Simulation summary

When the KDyZnSe₃(011) surface in Cmcm, orthorhombic is calculated with r2SCAN+rVV10, the surface energy per unit area is 0.53 J/m^2.